At the AM05 level, KAg2VO4 (I-42m) (remark: without LO-TO splitting) shows an ω_max(Γ) of 762 cm^-1.
According to r²SCAN, CdCu₂GeS₂Se₂ (Fmm2) (remark: without LO-TO splitting) has an ω_max(Γ) of 340 cm^-1.
According to rVV10, MnZnSe2 (P-4m2) (remark: not the ground state; without LO-TO splitting) has an ω_max(Γ) of 219 cm^-1.
At the MACE-MPA-0 (machine-learned potential) level, AgCdY₂ (P4/mmm) (+1.2% isotropic strain within the (001) plane) (remark: without LO-TO splitting) shows an ω_max(Γ) of 122 cm^-1.